Computed values

- ordered Sc₀.₂₅Al₀.₇₅N (No. 8), point defect Ca_Sc (site 2 of 2), 1-in-4 replacement: PBE substitution energy E_sub 3.89 eV